Computed values

## six-coordinated surface site of ScF$_{3}$(100), top Sc atom (originally bonded to 6 F) carrying 1 py (py = pyridine), 1.62 nm² supercell
r2SCAN+rVV10 results
remark: a state may be metastable
Bader charge q of the scandium atom: 2.26 e
Q$_{Bader}$(ligands, total): 0.14 e
outward displacement Δz of the scandium atom: -0.25 Å
shortest scandium–surface bond length: 1.96 Å
number of bonds still linking the Sc atom to the surface: 5